DFT results

* the aqueous cleavage of the Si-C bond of Si(OH)3-CH2SiH3 (a cluster model of SiC or SiCO) by HF2⁻, 2 further explicit waters, etchant at 1 mol/L, associative path: ωB97M-V/SMD//B3LYP-D4 (remark: this method missed its lab check) gas-phase electronic energy term in the Gibbs free energy barrier ΔG‡ at 25 °C -7.7 kJ mol⁻¹, continuum solvation correction ΔΔG_solv to the free-energy barrier at 25 °C 102.2 kJ mol⁻¹, ZPE correction to the activation free energy at 25 °C 5.4 kJ mol⁻¹, finite-temperature enthalpy correction to the Gibbs free energy barrier (without ZPVE) at 25 °C 0.1 kJ mol⁻¹, entropic contribution (−TΔS‡) to the Gibbs free energy of activation at 25 °C 48.0 kJ mol⁻¹
* HfO2 (P42/nmc), Nb on Hf's site: DD-RSH-CAM (remark: this method missed its lab check on levels) zero-phonon line for hole capture in charge state 0 4.60 eV, Franck–Condon shift for hole capture at charge 0 1.23 eV, average phonon energy ⟨ħω⟩ for hole trapping at a defect of charge 0 70 meV, Huang–Rhys factor (lower bound) for hole capture in the 0 charge state 17.6, classical NMP hole-capture barrier (initial charge state 0) 2.31 eV, free-to-bound emission peak (radiative hole capture, initial q = 0) 3.37 eV
* gaseous CHF2CHF2, name: 1,1,2,2-tetrafluoroethane: ωB97M-V//ωB97X-D3(BJ) energy change on structural relaxation of the cation after vertical ionization -1.22 eV
* OH⁻-mediated In–N bond scission in the InN model cluster InCl2(H2O)-NH2 in water, 3 extra explicit H2O, [etchant] = 1 M, hydrolysis pathway: r2SCAN-D4/SMD//B3LYP-D4 (remark: this method missed its lab check; the metal has fewer neighbors than in many solids, so may react far more easily than its film; the metal may hold too few waters; ωB97M-V's barriers on metals are below measured ones) effective activation Gibbs energy at 25 °C (maximum rise above the lowest preceding minimum, reactants included) 42.3 kJ mol⁻¹, log10 of the per-bond transition state theory rate in s⁻¹ at 25 °C in 1 M etchant 5.4
* cubic BN (F-43m), B-site P, charge state +2, free-carrier scattering neglected: HSE06 (partly with r2SCAN force constants) + T-matrix and Boltzmann transport (remark: the same calculation in r2SCAN missed its lab check on dopants that give free carriers; the defect's scattering is probably a little low) threshold defect concentration (10% decrease in lattice thermal conductivity κ_lat, 300 K) 1.1e+19 cm^-3, threshold defect concentration (50% decrease in lattice thermal conductivity κ_lat, 300 K) 1.8e+20 cm^-3
* Mn adatom on free-standing N-doped monovacancy graphene, with the 3 atoms around the C vacancy replaced by N: rev-vdW-DF2 on r2SCAN+rVV10 geometries (remark: the same calculation in r2SCAN+rVV10 missed its lab check) depth of the deepest binding site below the free-atom energy (positive if bound) 3.93 eV, energy at the penetration transition state, referenced to the free atom -2.15 eV, energy of the most strongly bound site measured from the adatom state on the pristine sheet -3.73 eV, energy relative to an adatom on the pristine sheet at the transition state for passing through -1.95 eV
* gas-phase reaction SnH3(iBu) → SnH3 + iBu: ωB97M(2)//PBE0-D3(BJ) bond dissociation enthalpy, ΔH_298 280.3 kJ mol⁻¹
* reaction CH2CHC(O)CHCCC* + O* → CH2CC(O)CHCCC* + OH* on the Ir(211) surface: harmonic transition-state theory on optB88-vdW//rev-vdW-DF2 (remark: the same calculation in rev-vdW-DF2 missed its lab check on barriers; the barrier may be far too high, as the path may not begin at the reactant's lowest pose) log10 of the site-normalized forward rate constant in s⁻¹ at unit coverages, 200 °C -8.8, log10 of the site-normalized forward rate constant in s⁻¹ at unit coverages, 300 °C -4.8, log10 of the site-normalized forward rate constant in s⁻¹ at unit coverages, 400 °C -2.0, log10(k_rev/s⁻¹) at 300 °C, per site at unit coverages -2.5
* a single Mo adatom on Cu(110) under 3% of biaxial compression: transition-state theory on RPBE with r2SCAN+rVV10's prefactor (remark: not checked against measurements; the adatom is metastable, as it's lower once it enters or rearranges the surface; the adatom is partly embedded, or the surface buckles under it; the prefactor is assumed, and may be tenfold off) adatom hop rate per path along the easy diffusion direction at 25 °C 2.4e+09 s⁻¹, adatom hop rate per path along the easy diffusion direction at 100 °C 1.2e+10 s⁻¹, adatom hop rate per path along the easy diffusion direction at 250 °C 7.7e+10 s⁻¹, adatom hop rate per path along the easy diffusion direction at 400 °C 2.2e+11 s⁻¹
* amorphous SiO2 film surface with an areal OH density of 4.1/nm², reaction O-[C3H9Si]* + Ru(acac)2(CO)2 → O-Ru(acac)(CO)2* + [C3H9Si]acac (Ru(acac)2(CO)2 = bis(acetylacetonato)dicarbonylruthenium) at a full inhibitor layer of (dimethylamino)trimethylsilane (bound by SiMe3(NMe2) + H* → SiC3H9* + C2H7N; 2.8 per nm²), less one molecule per cell,, lateral cell area 1.45 nm², under 10 Pa of gas: transition-state theory on rev-vdW-DF2//r2SCAN+rVV10 (remark: not checked against measurements; a higher saddle may lie on the way; crowded by its periodic images; one patch of a glass that a learned potential made; the slab has a lower form; with estimated vibrations) log10 of the first-order rate constant for reaction of the adsorbed species, in s⁻¹, at 250 °C -19.1
* Σ53 (6-41)[11-2] symmetric tilt grain boundary in rock-salt TiN: PBEsol (remark: not checked against measurements) grain boundary energy 2.529 J/m^2
* gas-phase dissociative electron attachment e⁻ + SnMe(OH)3 → SnMe(OH)2 + OH⁻: CCSD(T)//ωB97X-D3(BJ) (remark: not checked against measurements) thermochemical reaction threshold ΔE(0 K) 2.25 eV
* reaction Mo(CH2CHCH2)Cp(CO)2(g) + 4 HCHO(g) → Mo(s) + 4 C2H2(g) + 6 CO(g) + 5 H2(g): CCSD(T) with measured sublimation enthalpies enthalpy of reaction at 298 K 8.56 eV
* HfO2 + 6.25 at.% Si (cation basis), orthorhombic Pbca, antipolar, film constrained in plane to the (111) net of the polar phase, biaxially strained by +2%, own lowest-energy orientation, alloy modeled by one Hf30Si2O64 SQS: HSE06 on r2SCAN+rVV10 geometries (remark: not checked against measurements) calculated E_gap (counting any defect levels) 5.53 eV
* transition state of the gas-phase reaction Hf(N(CH3)2)3Cp + SiH3OH → Hf(N(CH3)2)3(OSiH3) + CpH, singlet path; second reactant: a molecular model of a lone silanol, in its smallest model; surface modeled: silica: ωB97X-D3(BJ) imaginary frequency ν‡ (absolute value) 1119 1/cm, Hirshfeld partial charge summed over the first reactant's atoms 0.11 e
* SiHF adsorbed on Si-terminated ZrSi2(021) (axes c < a < b): r2SCAN+rVV10//rev-vdW-DF2 (remark: the same calculation in rev-vdW-DF2 missed its lab check) formation energy referenced to gas-phase HF, SiH4 and H2 -2.04 eV